Calculated properties

Compound & Space group & System & measured & Method & Remark & net spin moment [μB/atom] \\
\hline
Fe2PtNi & Pmmm & (110) surface, 4.2 Å film & - & DFT (PBEsol) & - & 1.83 \\
TaVO₄ & Cmmm, #65 & - & - & DFT (PBE) & - & 0.33 \\
MnS₂ (manganese disulfide) & Pa-3, #205 & - & - & DFT (PBE) & - & 0.34 \\
Fe₂Si (diiron silicide) & P-3m1, #164 & (10-10)-oriented surface, 10.1 Å slab & - & DFT (PBEsol) & - & 0.96 \\
NiPt₂Fe & R3m, #160 & - & - & DFT (PBEsol) & - & 0.99 \\
RuScCaSrO₆ & R3, #146 & - & - & PW91 & - & 0.30 \\
Ru₃Fe & - & slab model of the (0001) surface, around 8 angstroms thick, outermost iron swapped out for palladium & - & DFT (PBEsol) & doubtful & 0.03 \\
Co2FeSi & Fm-3m & (110) surface, 3.9 Å film & - & r2SCAN meta-GGA & - & 1.47 \\
FePd & R-3m & (11-20) surface, 4.0 Å film & - & DFT (PBEsol) & - & 1.71 \\
(001)-oriented CrCoSi₂ surface & P2₁, #4 & 9.0 Å slab & - & DFT (PBEsol) & - & 0.43 \\
L10 FePt & P4/mmm & (101) surface, 6.5 Å film & - & DFT (PBE) & - & 1.68 \\
VPtSi & F-43m & (110) surface, 4.1 Å film & - & DFT (PBEsol) & - & 0.34 \\
GaMnNi₂ & I4/mmm, #139 & - & GaMnNi2 (Fm-3m): saturation moment per atom = 1.05 μB & DFT (PBEsol) & - & 1.01 \\
(010)-oriented VTiO₄ surface & Pmn2₁, #31 & 3.7 Å slab & - & HSE06+D3(BJ)-ATM & - & 0.17 \\
TiCo & - & slab model of the (110) surface, around 12 angstroms thick, outermost titanium swapped out for aluminum & - & DFT (PBEsol) & - & 0.04 \\
(110)-oriented B2 FeCo surface & - & 10.0 Å slab & - & DFT (PBE) & - & 2.26 \\
PtMnS₄ & P2/m, #10 & two-dimensional (2D) nanosheet, thickness of 2 layers & - & LDA (VWN)+U & - & 0.50 \\
FeGe₂TaO₆ & Fm-3m, #225 & - & - & DFT (PBE) & - & 0.10 \\
CoFeB₂ & Pmn2₁, #31 & - & - & DFT (PBE) & - & 0.27 \\
Hf2MoWFe8 & P3m1 & - & - & DFT (PBEsol) & doubtful & 0.18 \\
(010)-oriented CoLiF₄ surface & P2₁/c, #14 & 7.2 Å slab & - & DFT (PBE) & not the ground state; doubtful & 0.44 \\
CoRh & P6₃/mmc, #194 & - & - & DFT (PBE) & - & 1.26 \\
CoGe (cobalt monogermanide) & Pm-3m, #221 & (110)-oriented surface, 6.1 Å slab & - & AM05 & - & 0.00 \\
(110)-oriented CuAu-type PtNi surface & - & 5.8 Å slab & - & DFT (PBE) & doubtful & 0.59 \\
VTiS₄ & P2/m, #10 & two-dimensional (2D) nanosheet, 1L nanosheet & - & DFT-LDA & doubtful & 0.00 \\
NiV₂O₆ (nickel metavanadate) & C2/m, #12 & - & - & DFT-LDA & - & 0.22 \\
FeSb₂ (iron diantimonide) & - & slab model of the (001) surface, around 8 angstroms thick, outermost iron swapped out for nickel & - & DFT (PBE) & - & 0.25 \\
MnCl₃ (manganese trichloride) & P3₂12, #153 & two-dimensional (2D) nanosheet, thickness of 2 layers & - & rVV10 & not the ground state & 1.00 \\
VSe2 & P-3m1 & sheet, 1 layer & - & DFT (PBEsol) & doubtful & 0.13 \\
VNiSi & F-43m & (110) surface, 3.8 Å film & - & DFT (PBE) & - & 0.33 \\
CoFe₂ & Fmmm, #69 & - & - & PW91 & - & 2.27 \\
(10-10)-oriented NiFe₂ surface & P-3m1, #164 & 7.0 Å slab & - & DFT (PBEsol) & - & 1.93 \\